Calculated properties

r²SCAN run on CaCu2GaAl (space group Imm2) finished: avg. Bader vol. (Ca) = 13.6 Å^3, avg. Bader vol. (Cu) = 19.3 Å^3, avg. Bader vol. (Ga) = 23.7 Å^3, avg. Bader vol. (Al) = 11.5 Å^3
r²SCAN run on Mg3Ni4P4 (space group #71) finished: avg. Bader vol. (Mg) = 5.3 Å^3, avg. Bader vol. (Ni) = 12.4 Å^3, avg. Bader vol. (P) = 19.8 Å^3
r²SCAN+rVV10 run on Ba2IrAuN (space group #123) finished: avg. Bader vol. (Ba) = 25.2 Å^3, avg. Bader vol. (Ir) = 26.9 Å^3, avg. Bader vol. (Au) = 33.6 Å^3, avg. Bader vol. (N) = 12.1 Å^3
r²SCAN+rVV10 run on Fr2YbAgBr6 (space group #225) finished: avg. Bader vol. (Fr) = 43.0 Å^3, avg. Bader vol. (Ag) = 18.9 Å^3, avg. Bader vol. (Yb) = 14.7 Å^3, avg. Bader vol. (Br) = 37.3 Å^3
r²SCAN run on Mg2MoPt9 (space group #123) finished: avg. Bader vol. (Mg) = 5.0 Å^3, avg. Bader vol. (Mo) = 12.0 Å^3, avg. Bader vol. (Pt) = 17.8 Å^3
r²SCAN run on Rh5GaAl2 (space group #55) finished: avg. Bader vol. (Rh) = 17.5 Å^3, avg. Bader vol. (Ga) = 10.3 Å^3, avg. Bader vol. (Al) = 5.3 Å^3
r²SCAN run on Sc4Pd2ZnIn (space group #166) finished: avg. Bader vol. (Sc) = 11.7 Å^3, avg. Bader vol. (Pd) = 27.9 Å^3, avg. Bader vol. (Zn) = 23.2 Å^3, avg. Bader vol. (In) = 27.3 Å^3
r²SCAN run on SrIn2Sn2 (space group #139) finished: avg. Bader vol. (Sr) = 23.6 Å^3, avg. Bader vol. (In) = 29.4 Å^3, avg. Bader vol. (Sn) = 35.3 Å^3